Simulation summary

Calculations on a neutral nickel monovacancy in Pt2Ni4W3 in P21/m, monoclinic (Ni-rich regime) with DFT (r2SCAN) yield a formation enthalpy of 1.9 eV.
With r²SCAN+rVV10, we obtain for Sr2CuZn in P63/mmc a weighted surface energy γ̄ (Wulff shape) of 0.56 J/m^2, a surface area fraction of the dominant form on the equilibrium crystal shape of 30 %, a flatness of the crystal's equilibrium form of 1.95, an elongation ratio of the Wulff shape of 1, an equilibrium crystal shape (ECS) sphericity Ψ of 0.88 and a formation energy of a 5 nm nanoparticle of 0.027 eV/atom.